Computed values

Q: What does GGA-PBEsol give for PtRb₂F₅ (P4/mmm)?
A: The volume per atom is 19.5 Å³/atom.

Task: estimate the r2SCAN+D3(BJ)-ATM result for C₄H₁₀N₄S₂ (P1̄) (under 4 GPa).
Answer: volume per atom 8.3 Å³/atom

Task: estimate the N12 result for SnTi₃N (Cmcm).
Answer: volume per atom 14.5 Å³/atom

Q: What does rev-vdW-DF2 give for SnS₂ (tin(IV) sulfide) (R3̄m) (under 2 GPa)?
A: The volume per atom is 21.8 Å³/atom.